## C4O2Se4 [P2_1/c, No. 14], biaxial ε_∥ = +0.75%, (010) plane
rVV10 results
remark: doubtful
harmonic mean of the directional hole effective masses: 2.519 m_0